First-principles data

Crystal & Symmetry & System & Method & Remark & Calculated energy band gap [eV] & experiment \\
\hline
2H-BaMnO$_{3}$ & P6$_{3}$/mmc & +2% biaxial strain in the (10-10) plane & PBEsol & not the ground state & 0.21 & - \\
Na$_{12}$In$_{2}$CuAgO$_{8}$ & Amm2 & - & PBEsol & - & 0.00 & - \\
Ni$_{4}$GeSi$_{3}$ & R3 & -3% biaxial strain in the (10-10) plane & LDA & - & 0.00 & - \\
rock salt TiN & - & +2% biaxial strain in the (110) plane & LDA (VWN) & - & 0.00 & unstrained TiN (rock-salt (B1), Fm-3m): band gap = 0 eV (a metal, no gap) \\
Ga$_{2}$SeS & R3m & at 6 GPa & r2SCAN+D3(BJ) & - & 1.06 & - \\
Bi$_{2}$YLuO$_{6}$ & P3m1 & - & WC & - & 1.81 & - \\
CrPtS4 & P2/m & - & LAK & - & 0.00 & - \\
YSc & P$\bar{6}$m2 & +1.5% uniaxial strain along [0001], other dimensions held & WC & - & 0.00 & - \\
10H-ZnS & P6$_{3}$mc & - & PBEsol0 & - & 3.79 & ZnS (zincblende, F-43m): band gap = 3.7 eV (300 K) \\
LaYSc$_{2}$O$_{6}$ & I$\bar{4}$2m & - & r2SCAN & - & 3.76 & - \\
AuScSSe & Pmm2 & on the lattice of AuInSSe & LDA & - & 1.07 & - \\
KCdI3 & Pm-3m & - & WC & - & 0.00 & - \\
Hf$_{2}$Ru$_{2}$VN$_{5}$ & I4/mmm & on the lattice of Hf2Ti2VN5 & PBEsol & - & 0.00 & - \\
WMoSeTe$_{3}$ & - & nanosheet & HSE06 & - & 1.63 & - \\
Pb3Si5C4 & P3m1 & - & LDA & - & 0.00 & - \\
Li$_{3}$NbS$_{4}$ & P$\bar{4}$3m & - & HSE06@PBE & - & 4.07 & - \\
In$_{2}$PBr & Pmn2$_{1}$ & +1.5% uniaxial strain along [100] & HSE06@PBE & doubtful: the k-points may have missed a band edge, or a crossing of bands & 0.74 & - \\
AsBrZn$_{2}$ & R3m, no. 160 & +2.25% [0001]/[1-100] shear strain & AM05 & - & 0.00 & - \\
Sr$_{2}$ScNbO$_{6}$ & P4/mmm & - & LDA & - & 0.70 & - \\
InGa3Se4 & P3m1 & - & revPBE+D3(BJ) & - & 0.56 & - \\
Al$_{2}$PAs & P$\bar{4}$m2 & - & PBE0@PBE & - & 2.76 & - \\
Ga$_{3}$AlP$_{4}$ & Amm2 & at 1.5 GPa & GW (G₀W₀@PBEsol) & - & 2.08 & - \\
Zn$_{2}$SSe & R3m & - & GW (G₀W₀@PBE) & - & 2.61 & - \\
BaSrZr2O6 & Amm2 & - & LDA & - & 3.22 & - \\